TiCuF6 (space group P-1, triclinic) by r2SCAN+U -> magnitude of the Ti quadrupole coupling constant 21.4 MHz, highest nuclear quadrupole resonance frequency of titanium 4.58 MHz